First-principles data

HISS run on Ag₃AuSn₂ (No. 164) finished: computed band gap = 0.00 eV
DFT (PBEsol) run on Zr₂AlN (No. 160) finished: computed band gap = 0.00 eV
hybrid DFT (HSE06) run on Ga₂AlP₂As (No. 119) finished: computed band gap = 2.14 eV
vdW-DF-cx run on zirconium digermanide (ZrGe₂) (No. 11) finished: computed band gap = 0.00 eV [experiment: ZrGe2 (oC12 (ZrSi2), Cmcm): band gap = 0 eV (a metal, no gap)]
HSEsol run on MnCu₂Ga (No. 225) finished: computed band gap = 0.00 eV
hybrid DFT (HSE06) run on Sr₂N₂Cl (No. 15), -3% biaxial strain in the (001) plane, other dimensions held finished: computed band gap = 0.00 eV
hybrid DFT (HSE06) run on indium antimonide-IV (No. 63), +2.4% uniaxial strain along [100], other dimensions held finished: computed band gap = 0.00 eV [experiment: unstrained InSb (cubic, F-43m): band gap = 0.18 eV (300 K)]
evGW0@PBEsol run on ScWN₃ (No. 40), on the lattice of YWN3 finished: computed band gap = 2.14 eV